Simulation summary

SiO2(101) surface in the α-cristobalite phase with a silanol number of 4.9 OH/nm² (single silanols), etch step (*NH)(*O)2SiF + HF(g) + H2O(g) → (*NH)(*O)SiF2 + *OH + H2O(g) (HF breaking the Si-O back bond, with H2O as the proton's relay; NH in place of one of the site's O neighbours), periodic slab with a lateral area of 1.63 nm²
functional: r2SCAN+rVV10
change in outward dipole moment per cell after the reaction step and removal of any gaseous product, relative to the surface before the step: -0.06 e Å

hydrogen-terminated silicon (111) with one Si-H bond per top-layer atom, etch step (*Si)GeH2F → *SiF + GeH2(g) (GeH2 leaving), periodic slab with a lateral area of 1.15 nm²
functional: r2SCAN+rVV10
change in outward dipole moment per cell after the reaction step and removal of any gaseous product, relative to the surface before the step: -0.01 e Å

hydrogen-terminated germanium (111) with one Ge-H bond per top-layer atom, etch step (*Ge)SiHF2 + HCl(g) → *GeH + SiHClF2(g) (HCl breaking the last Si-Ge back bond), periodic slab with a lateral area of 1.25 nm²
functional: r2SCAN+rVV10
change in the slab's outward dipole per simulation cell on going from the unreacted surface to the saddle point: -0.20 e Å
TS Hirshfeld charge (reacting Ge atom): 0.04 e
TS Hirshfeld charge (reacting Si atom): 0.43 e
TS Hirshfeld charge (reacting Cl atom): -0.17 e
TS Hirshfeld charge (reacting H atom): -0.02 e
change in outward dipole moment per cell after the reaction step and removal of any gaseous product, relative to the surface before the step: 0.14 e Å